Computed values

crystal	system	method	remark	result
alpha-cristobalite SiO2 (101) surface, single silanol coverage 4.9 /nm²	reaction O-Co(iPr-amd)* + H2 → O-CoH* + HiPr-amd (co-reactant's ligand exchange; following O-H* + Co(iPr-amd)2 → O-Co(iPr-amd)* + HiPr-amd; the grafted Co is bonded to one O and one OH of the surface; iPr-amd = N,N'-diisopropylacetamidinato), surface cell area 1.63 nm²	transition-state theory on RPBE//r²SCAN+rVV10	r2SCAN+rVV10 missed its lab check on barriers; the reference surface isn't in its lowest form; the reference surface relaxed to a lower form	log10 r (r in s⁻¹ per free site), from the gas phase at 1 Torr and 100 °C -5.7; log10 r (r in s⁻¹ per free site), from the gas phase at 1 Torr and 200 °C -3.7; log10 r (r in s⁻¹ per free site), from the gas phase at 1 Torr and 300 °C -2.4; log10 r (r in s⁻¹ per free site), from the gas phase at 1 Torr and 400 °C -1.5
β-Si3N4(0001) with respective NH2 and NH surface densities of 6.0 and 6.0 nm⁻²	reaction N-InMe(NH2)* + NH3 → N-In(NH2)2* + CH4 (co-reactant's ligand exchange; following N-H* + InMe3 → N-InMe2* + CH4 and then N-InMe2* + NH3 → N-InMe(NH2)* + CH4; the grafted In is bonded to one N and two NH2 of the surface), 1.50 nm² surface cell	transition-state theory on r²SCAN+rVV10	this method missed its lab check on barriers	log10 of the barrier-crossing rate in s⁻¹ per vacant site from the gas phase at 100 °C and 1 Torr -12.0; log10 of the barrier-crossing rate in s⁻¹ per vacant site from the gas phase at 200 °C and 1 Torr -9.0; log10 of the barrier-crossing rate in s⁻¹ per vacant site from the gas phase at 300 °C and 1 Torr -7.0; log10 of the barrier-crossing rate in s⁻¹ per vacant site from the gas phase at 400 °C and 1 Torr -5.5; log10 of the rate constant (s⁻¹) for reaction from the adsorbed state at 100 °C -6.6; log10 of the rate constant (s⁻¹) for reaction from the adsorbed state at 200 °C -2.6
Si0.5Ge0.5(100)-(2×1), with one Cl on each dimer atom	etch step H(g) → H (on its neighbour Si), with the surface's Si-Si parted (the first reaction of H• near the Si-Si back bond of (*GeCl)(*Si)2SiCl), near the site: one Si atom starts bonded to Si at 2.36, Si at 2.36, Si at 2.39, Ge at 2.41 Å, 1.22 nm² cell	transition-state theory on rev-vdW-DF2//r²SCAN+rVV10	r2SCAN+rVV10 missed its lab check on barriers; another bond may react more easily; one random arrangement of the alloy; semilocal DFT tends to lower or remove radicals' barriers; the saddle may be that of another motion	log10 r (r in s⁻¹ per free site) from the gas phase at 1 Torr, 25 °C 5.7; log10 r (r in s⁻¹ per free site) from the gas phase at 1 Torr, 250 °C 5.5; log10 r (r in s⁻¹ per free site) from the gas phase at 1 Torr, 600 °C 5.5
clean adatom-reconstructed Si(111)-2×2	reaction SiF4(g) → SiF3* + F* (dissociative adsorption; SiF3 goes to the Si rest atom and F to the Si adatom) at an adatom and the nearest rest atom (bare Si and bare Si), 1.54 nm² surface cell	transition-state theory on HSE06-D3(BJ)//r²SCAN+rVV10	r2SCAN+rVV10 missed its lab check on barriers	log10 of the barrier-crossing rate in s⁻¹ per vacant site from the gas phase at 400 °C and 1 Torr 1.7; log10 of the barrier-crossing rate in s⁻¹ per vacant site from the gas phase at 600 °C and 1 Torr 1.9; log10 of the barrier-crossing rate in s⁻¹ per vacant site from the gas phase at 800 °C and 1 Torr 2.0; log10 of the barrier-crossing rate in s⁻¹ per vacant site from the gas phase at 1000 °C and 1 Torr 2.1; log10 of the rate constant (s⁻¹) for reaction from the adsorbed state at 400 °C 9.5; log10 of the rate constant (s⁻¹) for reaction from the adsorbed state at 600 °C 9.9